1. BeSO4 [I-4]: LAK energy of formation -2.05 eV/atom; vs experiment: formation enthalpy = -288.05 kcal/mol, or -2.0818 eV/atom (α, 298 K)
2. AlLa2PtSn2 [Imm2]: GGA-PBE energy of formation -0.79 eV/atom
3. Pd2AuBi [Fm-3m]: PET-OMAD-S (machine-learned potential) energy of formation -0.21 eV/atom
4. Co3Ru [Pm-3m]: GGA-PBE energy of formation 0.16 eV/atom
5. Hf2N5NbTi2 [Cm]: r²SCAN (remark: doubtful: it includes the strain energy of another functional's geometry) energy of formation -1.79 eV/atom
6. Hg2SSe [R-3m]: MS2 (remark: doubtful: it includes the strain energy of another functional's geometry) energy of formation -0.01 eV/atom
7. Hg3S5SeZn3 [P3m1]: MACE-MPA-0+D3(BJ) (machine-learned potential) energy of formation -0.48 eV/atom
8. HfTiTaN3 [P-3m1], P-3m1 order with 33% unlike pairs: r²SCAN energy of formation -1.60 eV/atom
9. Mg3N2O8 [P21/c]: GGA-PBEsol (remark: doubtful: it includes the strain energy of another functional's geometry) energy of formation -1.29 eV/atom
10. As2O3Y4 [P-6m2]: r²SCAN energy of formation -2.64 eV/atom
11. S2SeZn3 [P2/m]: DFT-LDA energy of formation -0.57 eV/atom
12. Ga2LiNi [Fm-3m]: GGA-PBE energy of formation -0.38 eV/atom
13. YGaN2 [I41/amd]: GGA-PBEsol energy of formation -0.94 eV/atom
14. NbSe3Ta [P21/m]: PET-OMAD-S (machine-learned potential) energy of formation -0.86 eV/atom
15. AuBiS2 [P3m1]: DFT-LDA (remark: doubtful: it includes the strain energy of another functional's geometry) energy of formation -0.02 eV/atom
16. BiCaSr [Imm2]: GGA-PBEsol energy of formation -0.78 eV/atom
17. HfN [P63/mmc]: GGA-PBEsol energy of formation -1.60 eV/atom; vs experiment: HfN (Fm-3m): formation enthalpy = -368.84 kJ/mol (298 K)
18. HfPtS4 [P2/m]: MACE-MPA-0 (machine-learned potential) (remark: doubtful: it includes the strain energy of another functional's geometry) energy of formation -0.84 eV/atom
19. HgPb3S4 [P3m1]: r²SCAN energy of formation -0.39 eV/atom
20. AlO3Y [R-3c]: WC (remark: doubtful: it includes the strain energy of another functional's geometry) energy of formation -3.51 eV/atom; vs experiment: AlO3Y (perovskite, Pnma): formation enthalpy = -1813.4 kJ/mol (298 K)
21. KORb [P4/nmm]: GGA-PBEsol energy of formation -0.92 eV/atom
22. NbSi4TiZr2 [Pmm2]: MACE-MPA-0 (machine-learned potential) energy of formation -0.52 eV/atom
23. ordered SnS1.75Se0.25 [Pm]: DFT-LDA (remark: doubtful: it includes the strain energy of another functional's geometry) energy of formation -0.49 eV/atom
24. SnTiSSe3 [P3m1]: DFT-LDA (remark: doubtful: it includes the strain energy of another functional's geometry) energy of formation -0.81 eV/atom